Computed values

PET-OMAD-S (machine-learned potential) predicts that CuZn₂Si (space group Pmm2) has a cell volume per atom of 13.4 Å^3/atom.